DFT results

| Formula | Symmetry | Case | Functional | Result |
|---|---|---|---|---|
| AsGe2In | I-42d | (001) facet | r2SCAN+rVV10 | surface energy per unit area 0.73 J/m² |
| CMnMo | Pmn2_1 | (110) facet | r2SCAN | work function 4.05 eV |
| B2CoTa2 | Immm | (112) facet | r2SCAN | work function 4.56 eV |
| GeH3N2NaO3Rb4 | P-1 | - | G0W0@r2SCAN, before the exciton | calculated QP gap Eg (G₀W₀, no e–h interaction) 4.51 eV |